First-principles data

At the DFT-r2SCAN level, Pd4AgGa (No. 65) shows an unscreened Drude plasma frequency ħω_p of 5.55 eV, a lowest principal unscreened plasma frequency of 4.80 eV, a Q_LSP (−ε′/ε″) at 633 nm of 0.57, a solar absorptance of an opaque sample of 34 %, a visible light transmittance of a 10 nm film of 31 % and a hyperbolic spectral bandwidth Δ(ħω) of 0.00 eV. At the DFT-r2SCAN level, MnNi3 (No. 47) shows an unscreened Drude plasma frequency ħω_p of 5.86 eV, a lowest principal unscreened plasma frequency of 5.50 eV, a Q_LSP (−ε′/ε″) at 633 nm of 0.17, a solar absorptance of an opaque sample of 36 %, a visible light transmittance of a 10 nm film of 20 % and a hyperbolic spectral bandwidth Δ(ħω) of 0.00 eV.